Formula & Space group & System & Functional & Remark & Total energy per atom referenced to the wurtzite (B4) structure [meV/atom] \\
\hline
CdS & P-6m2 & - & PBE+D3(BJ) & - & 261.1 \\
rock-salt GaN & Fm-3m & - & PBEsol & - & 437.3 \\
rhombohedral GaP & R-3m, #166 & - & PBEsol & - & 115.3 \\
hexagonal InN & P-6m2, #187 & - & GFN1-xTB (tight binding) & - & 390.6 \\
AlN & F-43m & - & WC & doubtful: it includes the strain energy of another functional's geometry & 22.19 \\
MgTe & Fm-3m & - & WC & doubtful: it includes the strain energy of another functional's geometry & -5.75 \\
ZnO & F-43m & - & r2SCAN & doubtful: it includes the strain energy of another functional's geometry & 8.26 \\
AgI & F-43m & started as I-4m2 & PET-OMat-S (machine-learned potential) & - & 0.54 \\